Simulation summary

## two-step rhodium thermal ALD on a Rh(100) substrate with a Rh(hfacac)(CO)2–N2H4 pulse sequence, doses: 10 Pa for 2 s then 100 Pa for 10 s, with 5 s purges, hfac: hexafluoroacetylacetonate
a mean-field microkinetic model on rev-vdW-DF2 (worse than guessing on published processes) results
remark: this model missed its lab check; the model has no sink for the precursor's carbon, so any that stays limits growth; no growth of Rh, with solid C favoured; that may be false, as this functional puts deposition too far uphill
net Rh growth per cycle (100 °C): 0.00 atoms/nm²
net Rh growth per cycle (200 °C): 0.00 atoms/nm²
net Rh growth per cycle (300 °C): 0.013 atoms/nm²